DFT results

| formula | case | method | remark | binding energy, positive = bound, referenced to 2 separate F interstitial atoms 3.8 Å into the amorphous SiO$_2$, at E$_F$ = E$_V$(a-InGaZnO$_4$) [eV] |
|---|---|---|---|---|
| O vacancy with 2 added F atoms near the amorphous SiO$_2$/amorphous InGaZnO$_4$ interface | 1.6 Å into the amorphous SiO2 from interface 1 | r²SCAN | one site in one model; includes a wider rearrangement of the stack; not checked against measurements | 3.30 |